First-principles data

With SevenNet-0 (machine-learned potential), we obtain for Ba2 Nb1 O6 Zr1 (P4/mmm, no. 123) an energy of formation of -3.02 eV/atom.

With PBE+D3(BJ), we obtain for Ag2 Br6 Se1 (Fm-3m, no. 225) an energy of formation of -0.17 eV/atom.

With LDA, we obtain for Fe8CN (Fm-3m) (remark: doubtful: it includes the strain energy of another functional's geometry) an energy of formation of 0.00 eV/atom.

With PET-OMat-S (machine-learned potential), we obtain for Fe5 Pt1 (P4/mmm, no. 123) an energy of formation of -0.05 eV/atom.

With PET-OMat-S (machine-learned potential), we obtain for VN (P-62m) an energy of formation of -1.01 eV/atom. Experiment gives VN (face centred cubic, Fm-3m) a formation enthalpy of -218 kJ/mol.

With WC, we obtain for rutile tungsten dioxide an energy of formation of -1.97 eV/atom. Measurements on WO2 (P21/c) find a formation enthalpy of -137 kcal/mol.

With PBE, we obtain for ordered PbGe2.5Si2.5 (Pm, no. 6) (remark: doubtful: it includes the strain energy of another functional's geometry) an energy of formation of 0.21 eV/atom.

Calculations on Mn1 Os1 V1 Zr1 (F-43m, no. 216) with SevenNet-0 (machine-learned potential) yield an energy of formation of -0.19 eV/atom.

With vdW-DF-C09, we obtain for α-lead(II) oxide an energy of formation of -1.28 eV/atom. Experimentally, it has a formation enthalpy of -217.3 kJ/mol (litharge, 298 K).

With MACE-MPA-0 (machine-learned potential), we obtain for Au3 Cu1 Sn4 (Pmma, no. 51) an energy of formation of -0.13 eV/atom.

With SevenNet-0 (machine-learned potential), we obtain for tin monoxide (SnO) (Cmc21, no. 36) (remark: doubtful: it includes the strain energy of another functional's geometry) an energy of formation of -1.20 eV/atom. As measured, SnO (tetragonal, P4/nmm) has a formation enthalpy of -286 kJ/mol.

With WC, we obtain for hexagonal magnesium diboride an energy of formation of -0.14 eV/atom. As measured, it has a formation enthalpy of -13.3 kcal/mol (298 K).

With r2SCAN, we obtain for HfZr3S8 (Pm) (remark: doubtful: it includes the strain energy of another functional's geometry) an energy of formation of -1.76 eV/atom.

Calculations on ordered Hf2Nb0.5Ta2.5Si3 (P3, no. 143) with PBE (remark: doubtful: it includes the strain energy of another functional's geometry) yield an energy of formation of -0.62 eV/atom.

With r2SCAN, we obtain for ordered In0.25Ga0.5Al0.25P (Cm, no. 8) an energy of formation of -0.51 eV/atom.

With PET-OMat-S (machine-learned potential), we obtain for Co1 Cu7 (Pmmm, no. 47) an energy of formation of 0.06 eV/atom.

Calculations on Mg4 Ni3 (C2/m, no. 12) with LDA (remark: doubtful: it includes the strain energy of another functional's geometry) yield an energy of formation of -0.01 eV/atom.

With PBE, we obtain for Nb1 S1 Se3 W1 (P3m1, no. 156) (remark: doubtful: it includes the strain energy of another functional's geometry) an energy of formation of -0.73 eV/atom.

Calculations on NbSeS (P-3m1) with revTPSS (remark: doubtful: it includes the strain energy of another functional's geometry) yield an energy of formation of -0.94 eV/atom.

With r²SCAN+rVV10, we obtain for Se6 V1 Zr2 (P-3m1, no. 164) (remark: doubtful: it includes the strain energy of another functional's geometry) an energy of formation of -1.28 eV/atom.

Calculations on Ge2 Pd1 Pt3 Si2 (Pm, no. 6) with LAK (remark: doubtful: it includes the strain energy of another functional's geometry) yield an energy of formation of -0.44 eV/atom.

Calculations on GST124 (GeSb2Te4) (I-4m2, no. 119) with SevenNet-0 (machine-learned potential) yield an energy of formation of -0.05 eV/atom. Measurements on GeSb2Te4 (phase not stated) find a formation enthalpy of -92 kJ/mol.

With PBE+D3(BJ), we obtain for Al1 As1 Mg10 (Amm2, no. 38) (remark: doubtful: it includes the strain energy of another functional's geometry) an energy of formation of -0.03 eV/atom.

With PBEsol, we obtain for Bi4 Ge1 Te7 (P-3m1, no. 164) (remark: doubtful: it includes the strain energy of another functional's geometry) an energy of formation of -0.21 eV/atom. As measured, it has a formation enthalpy of -191 kJ/mol.

With r2SCAN, we obtain for In3 Li5 O4 (C2/m, no. 12) (remark: doubtful: it includes the strain energy of another functional's geometry) an energy of formation of -1.31 eV/atom.

With rev-vdW-DF2, we obtain for zinc oxide (ZnO) (F-43m, no. 216) an energy of formation of -1.58 eV/atom. Measurements on ZnO (P63mc) find a formation enthalpy of -348.11 kJ/mol (298 K).

With PBEsol, we obtain for zinc metastannate (ZnSnO3) (R3c, no. 161) (remark: doubtful: it includes the strain energy of another functional's geometry) an energy of formation of -1.57 eV/atom.

With revPBE, we obtain for TiNbGe4 (F222) an energy of formation of -0.32 eV/atom.

With r2SCAN, we obtain for Al2 As2 B3 P3 (Imm2, no. 44) an energy of formation of -0.23 eV/atom.

Calculations on Ge1 Hf2 N4 (Pm, no. 6) with PET-OMat-S (machine-learned potential) yield an energy of formation of -1.03 eV/atom.

With r2SCAN, we obtain for Al4 N3 P1 (P3m1, no. 156) an energy of formation of -1.14 eV/atom.

With MACE-MPA-0 (machine-learned potential), we obtain for Ge1 Lu1 Nb1 O8 Si1 (I-4m2, no. 119) an energy of formation of -2.77 eV/atom.